Simulation summary

With r2SCAN+D3(BJ), we obtain for In2SiGeO7 [P21, #4] (remark: doubtful: the cell and its end members may not have kept one structure) an E_mix (ref. In2Si2O7 and In2Ge2O7, both P21/c) of 5.589 meV per atom.

With DFT (PBEsol), we obtain for ordered In2Si0.5Ge1.5O7 [P1, #1] (remark: doubtful: the cell and its end members may not have kept one structure) an E_mix (ref. In2Si2O7 and In2Ge2O7, both P21/c) of 3.127 meV per atom.